Compound  Symmetry  Case  Functional  Result
CoNi₂Ir  #10  -  r2SCAN  Fermi-level DOS projected onto Co 3d orbitals (per eV per Co atom) 0.97; Fermi-level DOS projected onto Ni 3d orbitals (per eV per Ni atom) 0.89; Fermi-level DOS projected onto Ir 5d orbitals (per eV per Ir atom) 0.79
LaSi₂  #191  -  r2SCAN  abs. cross section per particle volume (small sphere in water, 400–700 nm) 20 μm²/μm³; abs. cross section per particle volume (small sphere in water, 700–1350 nm) 4.3 μm²/μm³
Zn4Ta2O9  P-3c1  -  r2SCAN  m_n* parallel to the (001) plane 0.49 mₑ; conduction-band effective mass along c 0.84 mₑ
CsHoMgCl6  P312  -  r2SCAN+rVV10  basal-plane hole effective mass 3.5 mₑ
Cs₂PbSnI₆  #123  -  r2SCAN+rVV10  heat of formation -1.09 eV/atom
Ce₂NiSiI₂  #156  -  r2SCAN+rVV10  basal-plane hole effective mass 0.84 mₑ
Ta3Al2Si4  C2  -  r2SCAN  abs. cross section per particle volume (small sphere in water, 400–700 nm) 9.6 μm²/μm³; abs. cross section per particle volume (small sphere in water, 700–1350 nm) 5.0 μm²/μm³
LiNpO₂(AsO₄)  #2  237Np Mössbauer spectrum  r2SCAN  mean isomer shift δ with respect to NpAl₂ -50 mm/s
V₄Re  #166  -  r2SCAN  Re-site V_zz -3.29 ×10²¹ V/m²; Re quadrupolar asymmetry parameter η_Q 0.00; Re quadrupolar coupling constant C_Q (absolute value) 154 MHz; max. NQR freq. (Re) 46.3 MHz
YRhZn₃  #11  -  r2SCAN  intensity reflection coefficient at 450 nm 51 %; intensity reflection coefficient at 550 nm 56 %; intensity reflection coefficient at 633 nm 60 %; intensity reflection coefficient at 650 nm 60 %
Na₃Y₂ScTe₆  #12  -  r2SCAN+rVV10 shifted to the HSE06 gap  static index of refraction (electronic only) 2.65; high-frequency dielectric constant ε_∞ 7.00; index of refraction n for 589 nm light 3.05; long-wavelength refractive-index anisotropy 0.191; double refraction for 589 nm light 0.396; direct optical absorption onset E_onset at 1 μm⁻¹ 2.41 eV
AgScS₂  #160  -  r2SCAN shifted to the HSE06 gap  ordinary index n_o at 589 nm (E ⊥ c) 2.92; refractive index n_c at 589 nm 2.91